{"compound": "HfTa2Nb2C5", "space_group": "Imm2", "method": "DFT-PBEsol", "remark": "without LO-TO splitting", "highest zone-center phonon frequency [cm-1]": 657}